First-principles data

monoclinic PbSr4O5 in C2/m; GGA-PBEsol (remark: doubtful); effective mass of electrons: 1.67 mₑ
Mg2CuAlTe4 in I-42m; HSE; effective mass of electrons: 0.17 mₑ
orthorhombic SnPbGe4Si10 in Amm2, (010) biaxial strain, ε = +0.75%; GGA-PBEsol (remark: doubtful: the gap is so narrow that the bands may be inverted); effective mass of electrons: 0.22 mₑ
tetragonal CaInAlSe4 in I-4, (100) biaxial strain, ε = +2%; DFT-LDA; effective mass of electrons: 0.24 mₑ
C8H18N2Te4 in C2/m; rev-vdW-DF2; effective mass of electrons: 1.31 mₑ
monoclinic La2YIn3S6 in C2/m; r²SCAN; effective mass of electrons: 0.84 mₑ
triclinic C8H6I4 in P-1, P = 3 GPa; DFT-LDA; effective mass of electrons: 2.28 mₑ
tetragonal Li4Sr4Bi3Sb in I4mm, -0.75% axial strain in the [100] direction; GGA-PBEsol (remark: doubtful); effective mass of electrons: 0.14 mₑ
tetragonal BaCaPb in P4/nmm; r²SCAN; effective mass of electrons: 0.18 mₑ
monoclinic PbHg3TeSe3 in Cm; vdW-DF-cx; effective mass of electrons: 0.20 mₑ
LiSr2AuO4 in P4/mmm, +2% biaxial strain in the (001) plane, other dimensions held; GGA-PBEsol; effective mass of electrons: 0.99 mₑ
monoclinic C8H10N2 in P21/c, P = 2 GPa; HSE06+D3(BJ) (remark: doubtful); effective mass of electrons: 1.51 mₑ
tetragonal GaAl4N2As3 in I-4m2; r²SCAN+D3(BJ); effective mass of electrons: 0.23 mₑ
cubic Tl2SnCl6 in Fm-3m, (001) biaxial strain, ε = -0.75%; GGA-PBEsol; effective mass of electrons: 0.41 mₑ
monoclinic C16H10HgN4S4 in C2, (001) biaxial strain, ε = -2.4%; DFT-LDA; effective mass of electrons: 0.72 mₑ
orthorhombic ordered AlAs0.8Sb0.2 in Imm2; vdW-DF-cx; effective mass of electrons: 0.32 mₑ
triclinic C3H5N9 in P-1, P = 4.5 GPa; r²SCAN+D3(BJ)-ATM; effective mass of electrons: 1.70 mₑ
cubic ordered Si0.5Sn0.5 in F-43m, (111) biaxial strain, ε = -0.75%; rMS-RPBEl; effective mass of electrons: 0.14 mₑ
Au2TeBr6 in R-3; TM; effective mass of electrons: 0.44 mₑ
C14H8Se2 in Pbca, at 2 GPa; rVV10; effective mass of electrons: 1.68 mₑ
CuGeF4 in C2/c; HSE (remark: doubtful); effective mass of electrons: 2.94 mₑ
HfSnSi2O8 in I-4m2; LAK; effective mass of electrons: 0.45 mₑ
orthorhombic Mg3OSe2 in Immm; DFT-LDA; effective mass of electrons: 0.17 mₑ
C4H6O2 in Fdd2; HSE06+D3(BJ); effective mass of electrons: 1.61 mₑ
Cs2TlAs in Amm2; HSE; effective mass of electrons: 0.61 mₑ
monoclinic Na2LaSbTe3S in Pm; r²SCAN (remark: doubtful); effective mass of electrons: 0.28 mₑ
orthorhombic Li2Ba2AsBi in Ama2; r²SCAN (remark: doubtful: the cell isn't fully relaxed); effective mass of electrons: 0.38 mₑ
orthorhombic CClN in Imm2; r²SCAN+D3(BJ); effective mass of electrons: 1.11 mₑ
orthorhombic Ca2PtO4 in Cmmm, P = 6 GPa; vdW-DF2; effective mass of electrons: 1.07 mₑ
monoclinic ZrPt2S2Se4 in Cm; rev-vdW-DF2; effective mass of electrons: 0.35 mₑ
Al5P2AsSb2 in R3m, R3m order with 21% unlike pairs; N12; effective mass of electrons: 0.39 mₑ
rhombohedral CaLi4P2 in R-3m; GGA-PBEsol; effective mass of electrons: 0.42 mₑ